formula	symmetry	case	functional	result	experiment
TiW	P21/m	-	rev-vdW-DF2	lowest optical phonon at the zone centre (negative if imaginary) 128.4 cm⁻¹	-
L12 Au3Ni	Pm-3m	at 8 GPa	EAM (force field)	lowest optical phonon at the zone centre (negative if imaginary) 91.39 cm⁻¹	-
Sr2ZrPbO6	P4/mmm	-	SevenNet-0 (machine-learned potential)	lowest optical phonon at the zone centre (negative if imaginary) -92.05 cm⁻¹	-
InS	-	sheet, on the lattice of InSe	LDA	lowest optical phonon at the zone centre (negative if imaginary) 44.15 cm⁻¹	-
LaH2F	P6/mmm	+1.6% uniaxial strain along [11-20]	SevenNet-0 (machine-learned potential)	lowest optical phonon at the zone centre (negative if imaginary) 53.09 cm⁻¹	-
BaPd2P2	P4/mmm	-	r²SCAN	lowest optical phonon at the zone centre (negative if imaginary) 83.48 cm⁻¹	-
SnSi11	P-4m2	+3% biaxial strain in the (001) plane, other dimensions held	GFN1-xTB (tight binding)	lowest optical phonon at the zone centre (negative if imaginary) 57.70 cm⁻¹	-
AsAlN2	P3m1	-	PBEsol	lowest optical phonon at the zone centre (negative if imaginary) 99.77 cm⁻¹	-
Cu2NF	P-4m2	-	PBE	lowest optical phonon at the zone centre (negative if imaginary) 43.58 cm⁻¹	-
Cd4Zn2S5Te	P3m1	at 1 GPa	PBE	lowest optical phonon at the zone centre (negative if imaginary) 24.30 cm⁻¹	-
TiTaSi2	Pmm2	-	PET-MAD-S 1.6 (machine-learned potential)	lowest optical phonon at the zone centre (negative if imaginary) 134.3 cm⁻¹	-
Ge2SSe	-	2D slab, +1.2% biaxial strain in its plane	PBE	lowest optical phonon at the zone centre (negative if imaginary) 78.26 cm⁻¹	-
2H-WSe2	P63/mmc	-1% biaxial strain in the (0001) plane	PET-OMat-S+D3(BJ) (machine-learned potential)	lowest optical phonon at the zone centre (negative if imaginary) 21.86 cm⁻¹	-
ZrNbN2	P4/mmm	-2% uniaxial strain along [110]	PET-OMat-S (machine-learned potential)	lowest optical phonon at the zone centre (negative if imaginary) -69.76 cm⁻¹	-
YAl3	Fm-3m	-	r²SCAN	lowest optical phonon at the zone centre (negative if imaginary) 158.3 cm⁻¹	-
NaNO2	Imm2	+1.6% uniaxial strain along [010]	LDA	lowest optical phonon at the zone centre (negative if imaginary) 148.1 cm⁻¹	-
GeSi5	I-4m2	-	LDA	lowest optical phonon at the zone centre (negative if imaginary) 107.9 cm⁻¹	-
half-Heusler ScPtSb	F-43m	-	PBEsol	lowest optical phonon at the zone centre (negative if imaginary) 158.0 cm⁻¹	-
BiSbTe3	-	2D slab, -0.5% biaxial strain in its plane	MACE-MPA-0+D3(BJ) (machine-learned potential)	lowest optical phonon at the zone centre (negative if imaginary) 43.76 cm⁻¹	-
Mg2GeSiN4	Pc	at 2.5 GPa	r²SCAN	lowest optical phonon at the zone centre (negative if imaginary) 176.3 cm⁻¹; mean electronic relative permittivity 4.319; long-wavelength refractive index (mean over directions) 2.078	-
PdNi	P-3m1	-	EAM (force field)	lowest optical phonon at the zone centre (negative if imaginary) 65.44 cm⁻¹	-
AlCu2InO4	P-3m1	-1.6% biaxial strain in the (0001) plane	MACE-MPA-0+D3(BJ) (machine-learned potential)	lowest optical phonon at the zone centre (negative if imaginary) 49.05 cm⁻¹	-
TiO2	P3121	on the lattice of SnO2	PBE	lowest optical phonon at the zone centre (negative if imaginary) 88.26 cm⁻¹; mean electronic relative permittivity 3.791; long-wavelength refractive index (mean over directions) 1.947; birefringence (extraordinary less ordinary index) 0.111	unstrained TiO2 (phase not stated): refractive index = 2.71, size of the birefringence = 0.287 (single crystal); unstrained TiO2 (rutile, P42/mnm): electronic permittivity = 7.37 (weighted mean over directions)
As2Te3	-	2D slab, -0.75% uniaxial strain along a shortest lattice vector	PBEsol	lowest optical phonon at the zone centre (negative if imaginary) 36.67 cm⁻¹	-
ScCuTe2	P3m1	-2% uniaxial strain along [11-20]	PBE	lowest optical phonon at the zone centre (negative if imaginary) 64.87 cm⁻¹	-
WMoN2	P3m1	-	PET-OMat-S (machine-learned potential)	lowest optical phonon at the zone centre (negative if imaginary) 84.92 cm⁻¹	-
CdZnTe2	P3m1	-	PET-OMAD-S+D3(BJ) (machine-learned potential)	lowest optical phonon at the zone centre (negative if imaginary) 31.06 cm⁻¹	-
Mo2SSe3	-	2D slab, +2% uniaxial strain along a shortest lattice vector	Stillinger-Weber (force field)	lowest optical phonon at the zone centre (negative if imaginary) 124.2 cm⁻¹	-
CsO	Immm	at 2 GPa	PBE	lowest optical phonon at the zone centre (negative if imaginary) 70.92 cm⁻¹	-
Ge7S3Se4	R3m	R3m order with 29% unlike pairs	MACE-MPA-0 (machine-learned potential)	lowest optical phonon at the zone centre (negative if imaginary) 28.97 cm⁻¹	-
Zn2SSe	P3m1	+1.5% uniaxial strain along [11-20], other dimensions held	Stillinger-Weber (force field)	lowest optical phonon at the zone centre (negative if imaginary) 97.72 cm⁻¹	-
GeZr2O6	C2	-	PBE	lowest optical phonon at the zone centre (negative if imaginary) 66.99 cm⁻¹	-